## trigonal Cr4HfSe8 [P-3m1, #164]
LDA results
remark: doubtful: it includes the strain energy of another functional's geometry
ΔEf: -0.55 eV atom⁻¹

## tetragonal CoPd4Al5 [P4/mmm, #123]
r2SCAN results
remark: doubtful: it includes the strain energy of another functional's geometry
ΔEf: -0.81 eV atom⁻¹

## trigonal Hf3S4Te2 [P-3m1, #164]
rev-vdW-DF2 results
ΔEf: -1.41 eV atom⁻¹

## CaLaAuGa [F-43m]
optB86b-vdW results
ΔEf: -0.70 eV atom⁻¹

## rhombohedral Sc6UO12 [R-3, #148]
MACE-MPA-0+D3(BJ) (machine-learned potential) results
ΔEf: -3.68 eV atom⁻¹

## rhombohedral HfNb4C5 [R-3m, #166]
PBEsol results
ΔEf: -0.73 eV atom⁻¹

## CuGeO3 [R3c]
r2SCAN results
ΔEf: -1.28 eV atom⁻¹

## tetragonal Co3AgAu3 [I4mm, #107]
PET-OMat-S (machine-learned potential) results
ΔEf: 0.08 eV atom⁻¹

## Nb5Pt [C2/m]
HSE06 results
ΔEf: -0.31 eV atom⁻¹

## monoclinic TaNb3Ni2Si4 [Cm, #8]
LDA results
remark: doubtful: it includes the strain energy of another functional's geometry
ΔEf: -0.77 eV atom⁻¹

## rhombohedral AgCu [R-3m, #166]
SCAN+rVV10 results
ΔEf: 0.13 eV atom⁻¹

## tetragonal ZrVCu2Ga4 [P4mm, #99]
PBEsol results
ΔEf: -0.24 eV atom⁻¹